[r2SCAN+rVV10] anatase-type TiO₂ with Ti-site co-doping by 2 Al and 1 Mo per 16 formula units, energetically most favorable arrangement found, stress-free cell (P-4m2) (remark: not checked against measurements): largest oxygen shift from the ideal position = 0.10 Å
[rev-vdW-DF2] clean Si(100)-p(2×2) with buckled dimers, band of the umbrella of CH3 bonded to N (4 modes per cell) at the reacting site after the step Hf(NEtMe)4 → Hf(NEtMe)3* + NEtMe*, cell area 1.2 nm² (remark: not checked against measurements; the product may have lower forms): integrated IR absorption intensity per cell, polarised along the surface normal = 0.8 km/mol
[DFT-PBEsol] wurtzite Al₀.₇₅Sc₀.₂₅N with Zn on 12.5% of the cation sites and compensating vacancies on 4.17% of the N sites, stress-free, single Al₃₀Sc₁₂Zn₆N₄₆ special quasirandom structure, collective polarization reversal through the hexagonal-BN-like intermediate (remark: not checked against measurements): energy barrier for polarization reversal = 55.7 meV per formula unit, E_reversed − E_initial (dopants fixed in place) = 2.7 meV per formula unit
[HSE06-D3(BJ)//r2SCAN+rVV10] amorphous HfO2 with 6.7 OH per nm², reaction [C6H5N]H* + Hf(NEtMe)4 → [C6H5N]Hf(NEtMe)3* + HNEtMe (Hf(NEtMe)4 = tetrakis(ethylmethylamido)hafnium) at a full inhibitor layer of aniline (bound by aniline + OH* → C6H6N* + H2O; 4.2 per nm²), 1.19 nm² cell (remark: not checked against measurements; a higher saddle may lie on the way; an unconfirmed saddle; one patch of a glass that a learned potential made): TS energy relative to separated reactants = 1.69 eV